We ran HSE on interstitial O near the interface of amorphous SiO$_{2}$ on amorphous InGaZnO$_{4}$ (model 2) (defect bonded to 2 In and 1 Zn at q = +2 and to 2 In and 1 Zn at q = -2, located in amorphous InGaZnO$_{4}$ 4.0 Å from interface 2) (remark: one site in one model; a metastable level; the defect moves or rebonds away from this site; not converged with the cell's size; its depth differs with its charge; this method missed its lab check) and found that its (-1/-2) charge transition level above the VBM of amorphous InGaZnO$_{4}$ is 1.48 eV, its (-1/-2) charge transition level below the CBM of amorphous InGaZnO$_{4}$ is 1.15 eV, its (-1/-2) charge transition level above the VBM of amorphous SiO$_{2}$ is 2.21 eV and its (-1/-2) charge transition level below the CBM of amorphous SiO$_{2}$ is 5.26 eV.